DFT results

Pd2Si (P-62m), interstitial Li
functional: r2SCAN meta-GGA
remark: not checked against measurements
Li defect formation energy (reference: elemental bulk Li): -0.35 eV

the reaction SiH4* → SiH3* + H* on Ir(211) precovered with 1.6 acac per nm², 1.82 nm² cell, acac: acetylacetonate
functional: optB88-vdW//rev-vdW-DF2
remark: the same calculation in rev-vdW-DF2 missed its lab check on clean surfaces' barriers; the layer has a lower arrangement that the search missed; counts from the reactant's rearranged layer; the search may have missed a lower arrangement of the layer; the saddle is mainly another motion than the bond's breaking; further bonds break past the saddle
ETS relative to the gas-phase reactant: 0.14 eV